First-principles data

According to TASK, interstitial H near the SiO$_{2}$/Al$_{0.25}$Ga$_{0.75}$N interfaces on both polar faces (interface 1, a-SiO$_{2}$ on the metal face of Al$_{0.25}$Ga$_{0.75}$N(0001), 1.0 Å into the SiO$_{2}$, charge +1: bonded to 1 O, charge -1: bonded to 1 Ga) (remark: one site in one model; a metastable level in HSE06; the H stays a proton, with its electrons on the stack's own atoms; the same calculation in HSE06 missed its lab check) has a transition level above valence band of Al0.25Ga0.75N (+1/0) of 3.19 eV and a transition level above valence band of Al0.25Ga0.75N (0/-1) of 1.19 eV.
At the TASK level, a V_N–2H complex near the Al$_{2}$O$_{3}$/Al$_{0.25}$Ga$_{0.75}$N(0001) interface (in the Al$_{0.25}$Ga$_{0.75}$N, 1.5 Å away from interface 1 with Al$_{2}$O$_{3}$, gallium face (0001)) (remark: one site in one model; a metastable level in HSE06; the same calculation in HSE06 missed its lab check) shows a transition level above valence band of Al0.25Ga0.75N (+1/0) of 3.05 eV and a transition level above valence band of Al0.25Ga0.75N (0/-1) of 2.21 eV.
According to DFT (r2SCAN), an N dangling bond (backed by two Si and one Ga) near the interface of Si3N4 on the polar faces of Al0.25Ga0.75N (1.4 Å into the amorphous Si3N4 from interface 1, the metal face, (0001), of Al0.25Ga0.75N against Si3N4) (remark: one site in one model; the carrier is trapped on other atoms nearby; the same calculation in HSE06 missed its lab check) has a transition level above valence band of Al0.25Ga0.75N (0/-1) of 1.03 eV.